Computed values

Formula & Space group & Case & Theory & Remark & Result \\
\hline
Na atom inserted into amorphous GeSe & - & charge +1, mean over cells' lowest sites & r2SCAN & this method missed its lab check; a learned potential made the glass & nearest-neighbour distance from Na 2.86 Å \\
CdTe & F$\bar{4}$3m & Na interstitial at the Cd-core 30° Shockley partial dislocation, Burgers vector 1/6⟨112⟩, line along ⟨110⟩, glide plane (111), core structure: glide set, unreconstructed, one defect per 18.5 Å of line & r2SCAN & - & d$_{NN}$(Na), bulk, q = +1 3.07 Å; Löwdin atomic charge on Na in the bulk (q = +1) 0.57 e \\